Compound  Symmetry  Case  Theory  Remark  CBM effective mass [m_0]
Na₂InClBr₂  P3m1  -  GGA-PBE  -  0.84
ferroelectric LiTaO3  R3c  -1.2% biaxial strain in the (11-20) plane  vdW-DF-cx  doubtful  0.86
AlGaP₂S₈  C2  -  r2SCAN meta-GGA  -  0.79
SnPbSi₂O₈  Imm2  at 5 GPa  GGA-PBEsol  -  0.24
Ga₂AlN₃ (gallium aluminum nitride)  P3̄m1  at 8 GPa  WC  -  0.29
KMgLaN2  P-4m2  at 3 GPa  GGA-PBE  doubtful: the gap is so narrow that the bands may be inverted  0.31
ordered WSe₀.₂₅S₁.₇₅  Cm  -1.2% biaxial strain in the (100) plane  PBE+D3(BJ)  doubtful  0.46
Cs₂LiVO₄ (cesium lithium vanadium oxide)  Cmc2₁  -2% biaxial strain in the (001) plane  PBE+U  -  3.66
Ge₃N₄  P31c  -2.4% biaxial strain in the (0001) plane, other dimensions held  GGA-PBEsol  -  0.27
ZnSn₃O₄ (zinc tin oxide)  I4mm  +1% uniaxial strain along [001]  r2SCAN+D3(BJ)  -  0.34
Zn5Se2Te3  R3m  +2% biaxial strain in the (10-10) plane  GGA-PBE  -  0.07
CsLiH₄SO₅  Cm  -3% biaxial strain in the (001) plane  GGA-PBE  -  1.14